1. cubic PuAl3, +3% (001) biaxial strain: mBEEF electronic density of states near the Fermi level (within about 0.4 eV) 1.022 states/eV per atom, maximum local spin moment 5.440 μ_B, energy relative to the unstrained structure 17.79 meV atom⁻¹, average in-plane stress (tensile positive) 4.833 GPa
2. orthorhombic Pt10CdIn (space group #65), +1.6% biaxial strain in (001), no Poisson relaxation: r²SCAN electronic density of states near the Fermi level (within about 0.4 eV) 0.843 states/eV per atom, energy relative to the unstrained structure 11.66 meV atom⁻¹, average in-plane stress (tensile positive) 7.011 GPa